BiAg5S4 (#59) by HSE06 => calculated Eg (direct) 1.05 eV, calculated band-gap energy (incl. SOC) 0.75 eV, calculated smallest direct gap including spin–orbit coupling (SOC) 1.02 eV
RhTl3Na2F9 (#164) by HSE06 => calculated Eg (direct) 0.81 eV
CsTlCaBr6 (P312) by HSE06 => calculated Eg (direct) 2.82 eV, calculated band-gap energy (incl. SOC) 2.69 eV, calculated smallest direct gap including spin–orbit coupling (SOC) 2.70 eV
NdYI6 (C2) by r2SCAN+rVV10 (remark: 4f levels left out) => calculated Eg (direct) 2.88 eV, calculated band-gap energy (incl. SOC) 2.56 eV, calculated smallest direct gap including spin–orbit coupling (SOC) 2.75 eV
tetragonal CoMg2H5 by HSE06 => calculated Eg (direct) 2.58 eV, calculated band-gap energy (incl. SOC) 1.32 eV; vs measured: band gap 2.0 eV (empty Mg p-states to valence band edge, X-ray absorption and emission)
Ni2TlRb2F7 (#139) by HSE06 => calculated Eg (direct) 5.04 eV, calculated band-gap energy (incl. SOC) 5.01 eV
K2TeO2F4 (I4/m) by HSE06 => calculated Eg (direct) 5.45 eV, calculated band-gap energy (incl. SOC) 5.43 eV, calculated smallest direct gap including spin–orbit coupling (SOC) 5.45 eV
ZrSrLi2Cl8 (#2) by HSE06 => calculated Eg (direct) 4.54 eV, calculated band-gap energy (incl. SOC) 4.40 eV
RhCaIO6 (#163) by r2SCAN => calculated Eg (direct) 2.35 eV, calculated band-gap energy (incl. SOC) 2.13 eV
AcNF (#12) by HSE06 => calculated Eg (direct) 1.60 eV, calculated band-gap energy (incl. SOC) 1.57 eV, calculated smallest direct gap including spin–orbit coupling (SOC) 1.61 eV
BiLiS2 (#166) by HSE06 => calculated Eg (direct) 2.02 eV, calculated band-gap energy (incl. SOC) 1.28 eV, calculated smallest direct gap including spin–orbit coupling (SOC) 1.28 eV
Ag5AcBa2Se6 (#12) by r2SCAN+rVV10 => calculated Eg (direct) 1.59 eV, calculated band-gap energy (incl. SOC) 1.57 eV
Li4NH (I41/a) by HSE06 => calculated Eg (direct) 3.41 eV, calculated band-gap energy (incl. SOC) 3.01 eV
Pu3O8 (Cmc21) by r2SCAN+U => calculated Eg (direct) 0.66 eV, calculated band-gap energy (incl. SOC) 0.60 eV
rutile ZnF2 (P42/mnm) by HSE06 => calculated Eg (direct) 6.18 eV, calculated band-gap energy (incl. SOC) 6.15 eV; vs measured: band gap 7.0 eV
PbSn3Te4 (Cmmm) by HSE06 => calculated Eg (direct) 0.24 eV, calculated band-gap energy (incl. SOC) 0.00 eV
Os2LiCsO8 (#12) by HSE06 => calculated Eg (direct) 1.76 eV
MnTlLiBr6 (#149) by r2SCAN+U+rVV10 => calculated Eg (direct) 0.74 eV, calculated band-gap energy (incl. SOC) 0.52 eV
C3H4BrCdN3S (#14) by r2SCAN+rVV10 => calculated Eg (direct) 3.77 eV
BaTeS3 (#33) by HSE06 => calculated Eg (direct) 2.00 eV, calculated band-gap energy (incl. SOC) 1.87 eV, calculated smallest direct gap including spin–orbit coupling (SOC) 1.87 eV
Ba3SrGe2 (Ibam) by HSE06 => calculated Eg (direct) 0.26 eV, calculated band-gap energy (incl. SOC) 0.23 eV, calculated smallest direct gap including spin–orbit coupling (SOC) 0.23 eV
BiPSe4 (#15) by HSE06 => calculated Eg (direct) 1.40 eV, calculated band-gap energy (incl. SOC) 1.03 eV, calculated smallest direct gap including spin–orbit coupling (SOC) 1.26 eV
Sn2Ni2TaSc (#31) by r2SCAN => calculated Eg (direct) 0.51 eV, calculated band-gap energy (incl. SOC) 0.40 eV
CoMn2Fe3P6O24 (#1) by HSE06 => calculated Eg (direct) 2.30 eV